Crystal & Symmetry & Functional & Atomic volume [Å³/atom] \\
\hline
Pd(AsF$_6$)Br & P1, No. 1 & r2SCAN+rVV10 & 15.4 \\
Ba2TiPoO6 & Fm-3m & DFT (r2SCAN) & 14.8 \\